{"compound": "Rh(cyclo[C(CHCH3)CHCHCHCH])(chd) adsorbed on Rh(211)", "system": "chd: 1,3-cyclohexadiene", "method": "rev-vdW-DF2", "remark": "some starts fell apart, so it may be short-lived", "shortest bond between an Rh atom of the adsorbate and an Rh atom of the surface [Å]": 2.57, "smallest bond length between C of the adsorbate and Rh of the surface [Å]": 2.11, "Rh-C bond length of the adsorbed species [Å]": 2.18, "longest carbon-carbon bond length in the adsorbate [Å]": 1.54}